First-principles data

Formula, Symmetry, Case, Theory, Remark, Result
gas-phase dissociation Cr(CO)5(NCMe) → Cr(CO)5 + MeCN, -, NCMe: acetonitrile, r²SCAN-D4//ωB97X-D3(BJ), not checked against measurements, dissociation energy at 0 K 1.39 eV
GaAs (F-43m) with Zr on 1.56% of the Ga sites (3.4×10²⁰ cm⁻³), -, "periodic array of neutral dopants, at the undoped r2SCAN lattice, no spin-orbit coupling", TASK on r²SCAN geometries, not checked against measurements, "conduction-band velocity normalised to the undoped value, after correction for supercell folding, at the energy to which one electron per dopant would fill the band 0.94; retained spectral weight (unfolded conduction band, at the level for 1 electron/dopant) 94 %; relative Zr weight in conduction-band states at the one-electron-per-dopant filling level 3.0 %; percentage contribution of the replaced atom to the undoped conduction band, at the level it would fill to if each dopant gave one electron 1.0 %"
Ga₃AlP₄, P4̄3m, "gallium-site silicon, ordered structure, atoms exchanged with the bulk elements", hybrid DFT (HSE06), not checked against measurements, defect formation energy with E_F halfway between the VBM and CBM 0.83 eV; defect charge state q (E_F at midgap) 1 e; charge-state +1 formation energy (E_F at the VB maximum) -0.32 eV; charge-state 0 formation energy (E_F at the VB maximum) 1.76 eV
a Si vacancy near the interface of nitrided SiO2 on the polar faces of 4H-SiC, -, "6.4 Å into the 4H-SiC from interface 2, the C face, (000-1), of 4H-SiC against nitrided SiO2, at a site bonded to 4 C", hybrid DFT (HSE06), one site in one model; this method missed its lab check, "ε(-1/-2) − E_VBM, 4H-SiC 2.36 eV; E_CBM − ε(-1/-2) in 4H-SiC 0.78 eV; (-1/-2) charge transition level above the VBM of amorphous SiO₂ 4.70 eV; E_CBM(a-SiO₂) − ε(-1/-2) 2.77 eV; ε(-2/-3) − E_VBM, 4H-SiC 2.71 eV; E_CBM − ε(-2/-3) in 4H-SiC 0.43 eV"
amorphous HfO₂/monolayer WS₂ stack, -, "interstitial H (charge +1; 5.8 Å into the amorphous HfO2 from the interface; nearest its centre are H at 0.0 Å, O at 1.0 Å and O at 2.3 Å) in a stack", PBEsol on HSE06+D3(BJ) geometries, atoms' shifts narrowly missed their lab check; one small model of the interface, "initial-state Hf 4f binding energy shift due to the defect, for a single atom 3.0 Å from the defect centre 0.16 eV; initial-state O 1s binding energy shift due to the defect, for a single atom 3.1 Å from the defect centre 0.13 eV; initial-state ΔBE(O 1s) due to the defect (avg. of 2 atoms, lower ΔBE of 2 site types 3.2 Å from defect center) 0.11 eV; defect-induced O 1s XPS binding energy shift in the initial-state approximation for the one atom of the higher-valued of 2 types located 3.2 Å from the center of the defect 0.22 eV; initial-state Hf 4f binding energy shift due to the defect, for a single atom 3.2 Å from the defect centre 0.16 eV; initial-state O 1s binding energy shift due to the defect, for a single atom 3.4 Å from the defect centre 0.07 eV"
bare (101) surface of anatase TiO₂, -, "reaction AlMe2(OiPr) → AlMe(OiPr)* + Me* (dissociative adsorption), lateral cell size 1.16 nm²", transition-state theory on r²SCAN+rVV10, this method missed its lab check on barriers; a lower path may exist, log10(k/s⁻¹) from the adsorbed state at 100 °C 2.8; log10(k/s⁻¹) from the adsorbed state at 200 °C 5.1; log10(k/s⁻¹) from the adsorbed state at 300 °C 6.6; log10(k/s⁻¹) from the adsorbed state at 400 °C 7.6
Ga₇AlAs₈, F4̄3m, "gallium-site iron, site 24g of an ordered alloy, 4 As neighbours, ⟨d⟩ = 2.46 Å", hybrid DFT (HSE06), this method missed its lab check on levels, ZPL energy for electron capture by the 0 charge state 1.06 eV; lattice relaxation energy for electron capture by the 0 charge state 0.08 eV; vertical emission energy for radiative electron capture by the 0 state 0.99 eV; PL band width W(300 K) for electron capture by the 0 state 0.15 eV
bare (100)-oriented MgO surface, -, "one impact of a neutral 25 eV Ar atom, normal-incidence trajectory aimed 0.1 Å off the highest atom (O), 0.09 Å from O at the top and 0.10 Å from Mg at depth 2.1 Å below the top, slab at 0 K, depths from the highest host atom, positive downward", r²SCAN molecular dynamics, "the total energy wasn't well conserved; one trajectory, not a mean", rise in potential energy 188.4 fs into the simulation 9.46 eV
unfunctionalized RuAl(110), -, "ordered monolayer of the carboxylic acid C13H26O2 (R-COOH → RCOO* + ½ H2, R = dodecyl)", optB88-vdW on rev-vdW-DF2 geometries, this kind of calculation missed its lab check; r2SCAN+rVV10's magnetism here may be an artefact, "surface density that minimises the energy per adsorbed molecule (3.19, 3.99 and 5.32 compared) 5.32 molecules/nm²"
beta-silicon nitride, P6₃/m, "defect pair of nitrogen-site oxygen and a silicon-on-nitrogen antisite, charge -1, spin 1/2, on the N site with 3 Si at a mean 1.74 Å and the N site with 3 Si at a mean 1.74 Å, about C1 symmetry, nucleus: Si with 3 Si at 2.17 to 2.19 Å, part of the defect, 2.54 Å from the atom with the most spin", r²SCAN on HSE06 geometries, the isotropic part lacks core polarization, ²⁹Si a_iso -129 MHz; anisotropic part b of the silicon-29 hyperfine interaction (where A∥ = a + 2b) 9.24 MHz
monoclinic hafnia, P2₁/c, "defect pair of hafnium-site strontium and hafnium-site tantalum, charge 0, spin 1/2, about C1 symmetry, nucleus: Hf with 7 O at 2.02 to 2.46 Å, 2.03 Å from the atom with the most spin", DD-PBE0 on HSE06 geometries, the isotropic part lacks core polarization, ¹⁷⁷Hf Fermi contact hyperfine interaction -23.0 MHz; axial part (A∥ − A_iso)/2 of the ¹⁷⁷Hf hyperfine tensor -0.88 MHz
amorphous InGaZnO4 with 6.9 OH per nm², -, "N atom (in C6H17HfN2O; bonded to 2 C and Hf) of the adsorbed product of the step O-Hf(NEtMe)3* + H2O → O-Hf(NEtMe)2(OH)* + HNEtMe (earlier: Hf(NEtMe)4 binds at O-H and loses NEtMe as HNEtMe), coverage 0.86 per nm²", r²SCAN on r²SCAN+rVV10 geometries, "one small patch, and a learned potential made the glass; the surface is metastable, as it has a lower form; the product may have lower forms", "ground-state QTAIM charge of N -1.29 e; final-state partial charge on N from Bader analysis, including the charge of the core hole -1.20 e; increase in the adsorbate's Bader electron population with the core hole (an overestimate of the charge transfer) 0.19"
bare Ir(111), -, "band of the bend of OH bonded to two Ir (2 modes per cell) at the reacting site after the step H2O → OH* + H* (H2O dissociates at a bond to H), 1.0 nm² cell", r²SCAN+rVV10, such values missed their lab check in r2SCAN+rVV10; the product may have lower forms, harmonic wavenumber of the lowest mode in the band 763 cm-1; highest harmonic normal-mode frequency within the band 793 cm-1
amorphous In-Ga-Zn oxide (In:Ga:Zn = 10:1:1), -, "O atom (neighbours Zn at 2.03 Å (which has 5 O), In at 2.11 Å (5 O), In at 2.16 Å (6 O), In at 2.28 Å (7 O)), defect-free, quenched sample 6, 1 eV broadening, energy scale calibrated to ZnO's measured peak", LAK with a full core hole on r²SCAN geometries, such values missed their lab check; a learned potential made the glass, "O K-edge XANES onset energy at σ = 0.25 Mb 531.33 eV; O K-edge XAS centroid (528–548 eV) 538.62 eV; E_peak (O K-edge XAS, peak 1 of 3) 533.8 eV; O K-edge absorption peak energy (2nd of 3 peaks) 538.3 eV; photon energy at the 3rd of 3 O K-edge absorption maxima 545.6 eV"
adsorbate-free Co(0001), -, "P atom (bonded to 3 Co of the surface) of reacted PCl3 (split into P (on Co) and 3 × Cl (on Co)), surface coverage 1.19 nm⁻²", RPBE ΔSCF on r²SCAN+rVV10 geometries, "its lab check passed, but had no case like this; other products may be lower", "binding energy of the P 2p3/2 photoemission line (zero at the Fermi level, calibrated using one measured line) 128.02 eV"
Sb substituting for Si at the coincidence interface of Si-terminated NiSi2(111) with N-terminated TiN(111), -, "one solute atom per 0.88 nm², matched at 7:12 surface cells, rotated by 10.9°, TiN strained by -2.8% and -2.8%", DFT (r2SCAN), "this method missed its lab check; an idealized interface, with no sites tried inside the TiN; the fracture surfaces are metastable; the conductor would break within itself first", "Rice-Wang strengthening energy per solute atom (positive = strengthening, negative = embrittling), solute remaining on the TiN surface -1.96 eV; change in Griffith work of interfacial separation due to the solute, per unit area, solute on the TiN free surface after cleavage -0.36 J/m2"